Simulation summary

- Ca4Mg2SSe5 (C2/m): PBEsol hole conductivity effective mass (directional harmonic mean) 0.399 m₀, isotropic shear modulus μ (Hill approximation) 36.24 GPa, Hill-averaged Young's modulus 89.56 GPa, highest zone-center phonon frequency of the computed cell 279.2 cm⁻¹, mixing energy relative to Mg6SSe5 and Ca6SSe5 in the C2/m structure 26.88 meV per atom, polycrystalline Poisson's ratio ν (Hill average) 0.236
- magnesium boron nitride (P6_3/m): TASK hole conductivity effective mass (directional harmonic mean) 1.908 m₀
- BaPdO3 (C2/m): PBEsol (remark: doubtful) hole conductivity effective mass (directional harmonic mean) 2.255 m₀
- Ga6AlN7 (R3m): r²SCAN hole conductivity effective mass (directional harmonic mean) 0.496 m₀
- Cs2Li3H5 (C2/m): r2SCAN+D4 hole conductivity effective mass (directional harmonic mean) 1.024 m₀
- Cu2ZrS3 (C2/m): PBEsol (remark: doubtful) hole conductivity effective mass (directional harmonic mean) 0.654 m₀
- RbLiBr2 (Immm): r2SCAN+SOC hole conductivity effective mass (directional harmonic mean) 1.220 m₀
- La2PbSnO6 (R-3): LDA hole conductivity effective mass (directional harmonic mean) 1.675 m₀, isotropic shear modulus μ (Hill approximation) 41.64 GPa, Hill-averaged Young's modulus 109.8 GPa, elastic tensor component C11 216.8 GPa, elastic tensor component C12 117.2 GPa
- Na2AuPO4 (I-42m): AM05 hole conductivity effective mass (directional harmonic mean) 1.608 m₀
- GaAl4P4As (R3m): r²SCAN hole conductivity effective mass (directional harmonic mean) 0.354 m₀
- As2Sb2S3Se3 (R3m): r2SCAN+D3(BJ) hole conductivity effective mass (directional harmonic mean) 0.572 m₀
- CsLi2AsBr6 (R-3): r2SCAN+SOC hole conductivity effective mass (directional harmonic mean) 2.680 m₀
- Li3Mg2BiO6 (C2/m): r²SCAN (remark: doubtful) hole conductivity effective mass (directional harmonic mean) 1.507 m₀
- Ba2MgSeO6 (Fm-3m): PBEsol (remark: doubtful) hole conductivity effective mass (directional harmonic mean) 1.308 m₀
- CsInO2 (R-3m): r2SCAN+D4 (remark: doubtful) hole conductivity effective mass (directional harmonic mean) 1.003 m₀
- KSrHgBi (F-43m): WC hole conductivity effective mass (directional harmonic mean) 0.397 m₀
- Ca3S2BrCl (Cm): HSE06 (remark: doubtful) hole conductivity effective mass (directional harmonic mean) 1.289 m₀
- LiYSeTe (P3m1): r²SCAN hole conductivity effective mass (directional harmonic mean) 0.392 m₀
- MgTl2Cl4 (C2/m): LDA hole conductivity effective mass (directional harmonic mean) 1.048 m₀
- CsYTeSe (R3m): TASK (remark: doubtful) hole conductivity effective mass (directional harmonic mean) 0.589 m₀
- YLuF2Cl4 (C2): r²SCAN (remark: doubtful) hole conductivity effective mass (directional harmonic mean) 1.455 m₀
- CsRbIn2O2 (Cm): r²SCAN hole conductivity effective mass (directional harmonic mean) 1.089 m₀
- K4CaSnSe2Te2 (Pm): mBEEF hole conductivity effective mass (directional harmonic mean) 1.246 m₀
- KIrTe2 (P-3m1): r²SCAN (remark: doubtful: two programs disagree under PBEsol) hole conductivity effective mass (directional harmonic mean) 1.466 m₀